When monoclinic Na₂Mo₃Te₃O₁₆ (space group C2) is calculated with r2SCAN meta-GGA, the rigidity modulus is 20.7 GPa, the Young modulus is 51.9 GPa, the Poisson ratio (ν) is 0.25, the crystallographic density Dx is 4.78 g/cm3, the B is 34.8 GPa and the universal anisotropy index (5G_V/GR + KV/KR − 6) is 0.49.

We ran r2SCAN+rVV10 on trigonal KCaAcCl₆ (space group P-31c) and found that its Cl quadrupolar coupling magnitude is 5.58 MHz and its highest nuclear quadrupole resonance frequency of chlorine is 2.81 MHz.

We ran r2SCAN meta-GGA on monoclinic In₂Ga₃Bi (space group C2/m) and found that its unscreened free-carrier plasma energy ħω_p is 4.48 eV, its minimum unscreened plasma energy over polarizations is 3.31 eV, its lowest plasmon energy is 12.43 eV, its plasmonic quality factor −ε1/ε2 at 633 nm is 0.63, its solar absorptance αs (opaque) is 26 % and its luminous transmittance T_lum for a 10 nm thin film is 13 %.

When tetragonal V₂Ru₅SiB₂ (space group P4/mbm) is calculated with r2SCAN meta-GGA, the B 2p PDOS per atom integrated over occupied states is 2.4 and the occupied B 2p band center relative to the Fermi level is -4.69 eV.